{"compound": "the Σ31 (7-32)[11-2] symmetric tilt grain boundary in bcc W", "method": "r2SCAN meta-GGA", "shortest W-W distance [Å]": 2.48}